gaseous Ge(vinyl)3, name: trivinylgermanium by ωB97M-V without VV10//ωB97X-D3(BJ) (remark: not checked against measurements) → orientationally averaged static electronic polarizability 17.0 Å³
isolated neutral Ne–Se atom pair, lowest-lying state found, unrestricted orbitals by scalar-relativistic r2SCAN (remark: spin-contaminated, so the true ground state's may differ) → number of spin-up minus spin-down electrons with the atoms 0.5 Å apart 0.00
SiO2(101) (α-cristobalite, single SiOH: 4.9 nm⁻²), N atom (in C6H20HfN3O3Sn; bonded to 2 C, Sn and Hf) of the adsorbed product of the step Hf-O-H* + Sn(NMe2)4 → Hf-O-Sn(NMe2)3* + HNMe2 (earlier: HfCl4 binds at O-H and loses Cl as HCl, then H2O replaces the grafted group's Cl with OH, releasing HCl (three times)), coverage 0.61 × 10¹⁴ cm⁻² by PBEsol ΔSCF on r2SCAN+rVV10 geometries (remark: its lab check passed, but had no case like this; the product may have lower forms) → binding energy Eb of the nitrogen 1s level with respect to the vacuum level of the surface without adsorbates (calibrated to one measured line) 404.73 eV
hcp Pb [P63/mmc], r2SCAN structure by PBEsol + Boltzmann transport with a constant relaxation time (remark: the same calculation in r2SCAN missed its lab check on Hall coefficients for a constant mean free path; a component's sign depends on the scattering that is assumed) → ordinary Hall effect (OHE) coefficient in a weak a-axis magnetic field at 295 K (negative for electrons) -0.132 ×10⁻¹⁰ m³/C, low-field ordinary Hall coefficient RH at 295 K for B ∥ c 0.129 ×10⁻¹⁰ m³/C, ordinary Hall coefficient R0 in the weak-field limit at 295 K, averaged over directions (negative for electron-like carriers) -0.045 ×10⁻¹⁰ m³/C